Calculated properties

With DFT-PBEsol, we obtain for tetragonal VNi5As (P4/mmm) a density of states within about 0.2 eV of the Fermi energy of 0.976 states/eV per atom, a spin polarization near the Fermi level of 33.06 % and a maximum site-projected spin moment of 0.591 μ_B.
Calculations on tetragonal Zr2PdCu (P4/mmm) ([110] axis strained uniaxially by +2%) with DFT (LDA) yield a density of states within about 0.2 eV of the Fermi energy of 1.091 states/eV per atom and an avg. Fermi velocity vF of 3.375 10⁵ m/s.
Calculations on monoclinic Ca3Ga4Pb2 (C2/m) with optB86b-vdW yield a density of states within about 0.2 eV of the Fermi energy of 0.326 states/eV per atom.
With DFT (LDA), we obtain for Co3Ti2Si (P-3m1) a density of states within about 0.2 eV of the Fermi energy of 1.142 states/eV per atom, a spin polarization near the Fermi level of -5.91 % and a maximum site-projected spin moment of 0.411 μ_B.
With DFT-PBEsol, we obtain for tetragonal Ca2Pd3AgGa4 (P-4m2) ((001) in-plane biaxial strain of +0.5%) a density of states within about 0.2 eV of the Fermi energy of 0.509 states/eV per atom and an average of the two in-plane principal stresses (tension taken as positive) of 0.277 GPa.
With OFR2, we obtain for orthorhombic TaTi3C2Si2 (Pmm2) (remark: doubtful: the average over energy may be far from the value at the Fermi level itself, and can even change the other way) a density of states within about 0.2 eV of the Fermi energy of 0.530 states/eV per atom.
Calculations on L12 TiPt3 (Pm-3m) (-1% uniaxial strain along [001]) with optB88-vdW yield a density of states within about 0.2 eV of the Fermi energy of 0.541 states/eV per atom, an avg. Fermi velocity vF of 2.217 10⁵ m/s, an elastic strain energy of 0.987 meV atom⁻¹ and a σ (uniaxial, tension positive) of -2.069 GPa.
With DFT-HSE06, we obtain for rhombohedral W2MoCo (R-3m) a density of states within about 0.2 eV of the Fermi energy of 0.558 states/eV per atom, a spin polarization near the Fermi level of -5.70 % and a maximum site-projected spin moment of 1.980 μ_B.